Calculated properties

Cr2 Ni1 (Fmmm) by GGA-PBEsol (remark: without LO-TO splitting) → highest Γ-point phonon frequency 337 cm⁻¹
FeAl (Imma) by r²SCAN (remark: without LO-TO splitting) → highest Γ-point phonon frequency 379 cm⁻¹
Nb1 Pd1 (P4/nmm) by GGA-PBEsol (remark: without LO-TO splitting) → highest Γ-point phonon frequency 234 cm⁻¹
Cd1 O2 (Pa-3), with the lattice vectors of ZnO2 by PET-MAD-S 1.6 (machine-learned potential) (remark: without LO-TO splitting) → highest Γ-point phonon frequency 1098 cm⁻¹
Ge1 O7 Sc2 Sn1 (Cm) by GGA-PBEsol (remark: without LO-TO splitting) → highest Γ-point phonon frequency 933 cm⁻¹
Al4 As1 N1 P2 (Cm), with the lattice vectors of Ga4NP2As by GFN1-xTB (tight binding) (remark: without LO-TO splitting) → highest Γ-point phonon frequency 421 cm⁻¹
K2 Se1 Sn1 Te3 Zn1 (Cm) by GGA-PBEsol (remark: without LO-TO splitting) → highest Γ-point phonon frequency 210 cm⁻¹
F1 H6 N1 Si1 (R3m) by PET-OMAD-S+D3(BJ) (machine-learned potential) (remark: without LO-TO splitting) → highest Γ-point phonon frequency 2759 cm⁻¹